DFT results

reaction IrCp(CO)* → Ir(Cp)* + CO* on Ir(100) by rev-vdW-DF2 (remark: this method puts whole depositions too far uphill; an adsorbate's ring lies on the surface, and has nearly left its metal) -> energy of reaction with all species adsorbed separately -0.32 eV
SiH2OC(CH3)(CHC(CH3)(O))* → acac* + SiH2* on Ru(10-11), acac: acetylacetonate by rev-vdW-DF2 (remark: not checked against measurements) -> energy of reaction with all species adsorbed separately -0.70 eV